Formula; Space group; Method; Remark; Result
Sc2CrAg; P4/mmm; TM; -; "density of states within about 0.2 eV of the Fermi level 0.885 states/eV per atom; mean Fermi velocity 2.705 10⁵ m/s; spin polarisation near the Fermi level -43.17 %; largest spin moment on one atom 2.290 μB"
CeFeGa2; Cmcm; HSE06; doubtful: it relaxed to a cell whose proportions differ from the given one's by over 8%; density of states within about 0.2 eV of the Fermi level 0.465 states/eV per atom